Simulation summary

Q: What does r2SCAN+rVV10 give for the neutral Co(Zn) defect (next to 8 Ti and 6 Zn) in Ti4CoZn3 [P4/mmm, no. 123] (supercell size: 32 atoms, reference: pure elements) (remark: doubtful: the cells may be in different spin or electronic states, so their differences needn't come from the stated change)?
A: The formation enthalpy is -1.47 eV.

Task: estimate the PBEsol result for the neutral V(Sb) defect in Bi2Sb2Te3 [R-3m, no. 166] (supercell size: 28 atoms, reference: pure elements).
Answer: formation enthalpy 0.92 eV

Q: What does MS1 give for a neutral B interstitial in Sr4RuFe3O12 [P4/mmm] (40-atom cell, from the pure elements) (remark: doubtful: it includes the strain energy of another functional's geometry)?
A: The formation enthalpy is 0.32 eV.

Q: What does PBEsol give for the neutral Ni(Co) defect in CoPtNi3Al3 [P4mm, no. 99] (supercell size: 32 atoms, reference: pure elements)?
A: The formation enthalpy is -0.05 eV.

Q: What does SevenNet-0 (machine-learned potential) give for a neutral Ir vacancy (14-fold site) in Mg2Ta2Ir3 [R-3m] (28-atom cell, from the pure elements)?
A: The formation enthalpy is 2.00 eV.

Task: estimate the r²SCAN result for the neutral V(Mg) defect in MgPt6Bi [P4/mmm, no. 123] (supercell size: 32 atoms, reference: pure elements).
Answer: formation enthalpy 3.32 eV

Task: estimate the vdW-DF-C09 result for the neutral C(Cu) defect in Cu2PtC6N8H6 [P-3m1, no. 164] (supercell size: 69 atoms, reference: pure elements) (remark: doubtful: it includes the strain energy of another functional's geometry).
Answer: formation enthalpy 8.19 eV

Q: What does PET-OMat-S (machine-learned potential) give for a neutral N interstitial in Ba2Sr2Pd [P4/mmm] (30-atom cell, from the pure elements)?
A: The formation enthalpy is -1.01 eV.

Q: What does MACE-MPA-0 (machine-learned potential) give for the neutral Ta(V) defect in Ta2V3Ni [R-3m, no. 166] (supercell size: 24 atoms, reference: pure elements)?
A: The formation enthalpy is 0.56 eV.

Q: What does PBEsol give for the neutral V(C) defect (site 3 of 3) in Nb2Ti3C5 [R-3m, no. 166] (supercell size: 40 atoms, reference: pure elements)?
A: The formation enthalpy is 0.73 eV.

Q: What does r2SCAN+rVV10 give for the neutral V(Cs) defect in Cs2ZrCl4Br2 [C2/m, no. 12] (supercell size: 36 atoms, reference: pure elements)?
A: The formation enthalpy is 6.10 eV.

Task: estimate the PBEsol result for the neutral V(Ir) defect in TaIrCoAl [R3m, no. 160] (supercell size: 32 atoms, reference: pure elements).
Answer: formation enthalpy 2.73 eV

Task: estimate the r²SCAN result for a neutral Ag vacancy in Co5NiAgCu [P2] (32-atom cell, from the pure elements).
Answer: formation enthalpy 0.49 eV

Task: estimate the HSE06 result for a neutral V vacancy in Zr2VAl3 [R-3m] (24-atom cell, from the pure elements) (remark: doubtful: it includes the strain energy of another functional's geometry).
Answer: formation enthalpy 1.90 eV

Task: estimate the r²SCAN result for the neutral V(Sn) defect (site 8 of 8) in Sn4SiGe3 [Pm, no. 6] (supercell size: 32 atoms, reference: pure elements) (remark: doubtful: a label or description may not fit the structure that was computed).
Answer: formation enthalpy 0.99 eV

Q: What does r²SCAN give for the neutral H(i) defect in EuGe2-type barium disilicide (27-atom simulation cell, Ba-rich chemical potentials)?
A: The formation enthalpy is -0.06 eV.

Q: What does SevenNet-l3i5+D3(BJ) (machine-learned potential) give for the neutral V(S) defect (site 2 of 7) in a sheet of Hf4S7Se (supercell size: 36 atoms, reference: pure elements)?
A: The formation enthalpy is 2.69 eV.

Task: estimate the PBEsol result for a neutral Ta-on-In antisite in Mn2InTaO6 [R3] (40-atom cell, from the pure elements).
Answer: formation enthalpy -1.00 eV

Q: What does PBEsol give for the neutral V(Sr) defect in SrAgO2 [P4/mmm, no. 123] (supercell size: 32 atoms, reference: pure elements)?
A: The formation enthalpy is 6.91 eV.

Q: What does PBEsol give for the neutral Zn(Hf) defect in Hf2CuZn6 [P-3m1, no. 164] (supercell size: 27 atoms, reference: pure elements)?
A: The formation enthalpy is 1.32 eV.

Task: estimate the HSE06 result for the neutral v(O) defect (3-fold site) in bismuth vanadate (BiVO4) [Pnna, no. 52] (supercell size: 48 atoms, reference: pure elements).
Answer: formation enthalpy 3.58 eV

Task: estimate the rVV10 result for the neutral V(S) defect (site 2 of 3) in Zr2TiS6 [P-3m1, no. 164] (supercell size: 36 atoms, reference: pure elements).
Answer: formation enthalpy 3.68 eV

Task: estimate the r²SCAN result for the neutral Ti(Hf) defect in HfTiInAl [P4mm, no. 99] (supercell size: 32 atoms, reference: pure elements).
Answer: formation enthalpy -0.07 eV

Q: What does r²SCAN give for the neutral W(i) defect in Ta3WC3 [R3m, no. 160] (supercell size: 28 atoms, reference: pure elements) (remark: doubtful)?
A: The formation enthalpy is 9.68 eV.